Computed values

According to r2SCAN, LiPd2Sn [Fm-3m] has an E_f of -0.6 eV/atom. At the r2SCAN+rVV10 level, InI [Cmcm] shows an E_f of -0.5 eV/atom. In experiments on it, the formation enthalpy is -116.3 kJ/mol (298 K). At the r2SCAN+rVV10 level, BaAl4Se7 [Pc] shows an E_f of -1.3 eV/atom. According to r2SCAN+rVV10, ordered In0.5Ga0.5Bi [I-42d] has an E_f of 0.0 eV/atom. At the HSE06 level, ordered InSb0.5P0.5 [P-4m2] shows an E_f of -0.2 eV/atom. According to r2SCAN, ThFeCo4 [P-6m2] has an E_f of 0.0 eV/atom. At the r2SCAN level, MnIrO4 [I41md] shows an E_f of -1.5 eV/atom. According to r2SCAN, brannerite-type ZnV2O6 [C2/m] has an E_f of -2.3 eV/atom. According to r2SCAN+U, V7(PO4)6 [P-1] has an E_f of -2.5 eV/atom. According to r2SCAN, Lu2Rh9B6 [P6/mmm] has an E_f of -0.7 eV/atom. At the r2SCAN level, Zr3N4 [Cmcm] shows an E_f of -1.8 eV/atom. According to r2SCAN+rVV10, CoIn31Sn16Se16 [P2] has an E_f of -0.3 eV/atom.